DFT results

amorphous InGaZnO4 generated with a cooling rate of 3 K/ps, In atom (bonded to 5 O at 2.06 to 2.26 Å), pristine, quenched model 2; LAK on r2SCAN geometries (remark: such values missed their lab check, which had only other elements; a learned potential made the glass); quadrupole coupling C_Q of ¹¹⁵In -216 MHz
non-crystalline Si3N4 with 4.3 surface NH2 and 4.3 surface NH per square nanometer, reaction Hf(NMe2)4 → HfC8H24N4* (in which the surface's N-Si bond parts; Hf(NMe2)4 = tetrakis(dimethylamido)hafnium), 1.16 nm² of surface per supercell; optB88-vdW//r2SCAN+rVV10 (remark: not checked against measurements; its edge-sharing tetrahedra may be unusually reactive; one patch of a glass that a learned potential made; other bonds change too; the slab has a lower form); reaction energy (from the separated reactants to the adsorbed products, with the surface annealed) -2.22 eV
diamond cubic Si, In_Si-N_Si pair, charge 0, C3v symmetry, atom: the defect's N, with 3 Si and 1 In as neighbours; r²SCAN; single-atom (Einstein) wavenumber (stiffest axis, with all other atoms held) 512 cm-1; single-atom (Einstein) wavenumber (middle axis, with all other atoms held) 507 cm-1; single-atom (Einstein) wavenumber (softest axis, with all other atoms held) 373 cm-1
InP (F-43m) with Be on 3.7% of the In sites (7.3×10²⁰ cm⁻³), periodic array of neutral dopants, at the undoped r2SCAN+rVV10 lattice, no spin-orbit coupling; HSE06 on r2SCAN geometries (remark: not checked against measurements); shift of the valence band edge on doping (aligned at the host's cores) 0.067 eV; spectral weight kept by the valence band edge 98 %; share of the valence band edge on Be 0.4 %; shift of the conduction band edge on doping (aligned at the host's cores) 0.056 eV; spectral weight kept by the conduction band edge 100 %; share of the conduction band edge on Be 0.8 %
hydroxylated monoclinic ZrO2(-111), with 4.5 bridging OH per nm², reaction O-H* + Ru(tmm)(CO)3 → O-Ru(CO)3(tmm·H)* (Ru(tmm)(CO)3 = tricarbonyl(trimethylenemethane)ruthenium) at a full inhibitor layer of acetylacetone (enol) (bound by Hacac + OH* → C5H7O2* + H2O; 3.0 per nm²), 1.33 nm² cell; rev-vdW-DF2//r2SCAN+rVV10 (remark: not checked against measurements; from a constrained structure, not a true saddle); transition-state energy (relative to the separated reactants) 3.17 eV; activation barrier (from the adsorbed state) 3.59 eV; shift of the transition-state energy by the inhibitor (inhibited less uninhibited surface, each at its best site) 2.78 eV
tetragonal (P42/nmc) HfO2 with Ce on 6.25% of the cation sites, the dopants occupying adjacent cation planes in turn, normal to the c axis of the polar phase, no applied stress or strain, modeled with a Hf30Ce2O64 cell; r2SCAN+rVV10; effective coordination number of Ce 7.7; mean bond length of Ce 2.293 Å; effective coordination number of Hf 6.6; mean bond length of Hf 2.141 Å; effective coordination number of O 3.3; mean bond length of O 2.150 Å
dissociation of adsorbed Ti(CH3) into adsorbed Ti(CH2) and an adsorbed H atom on Al-terminated γ-TiAl(110); harmonic transition-state theory on optB88-vdW//rev-vdW-DF2 (remark: the same calculation in rev-vdW-DF2 missed its lab check on barriers; the barrier may be too low, as DFT didn't follow the whole path); log10 of the forward rate constant in s⁻¹ (200 °C) 5.2; log10 of the forward rate constant in s⁻¹ (300 °C) 6.5; log10 of the forward rate constant in s⁻¹ (400 °C) 7.5; log10 of the backward rate constant in s⁻¹ (300 °C, per site at unit coverages) 4.1
gaseous GaBr3(CO); PBE0-D3(BJ); Ga-Br distance (centre to ligand) 2.275 Å; Ga-C distance (centre to ligand) 2.308 Å; intrinsic atomic orbital charge on the central Ga 0.53 e; Bader charge on the central Ga 1.45 e